DFT results

formula; space group; functional; E_f [eV/atom]
Cs₈BiTa₇Si₈S₄₀; P1; HSEsol; -1.05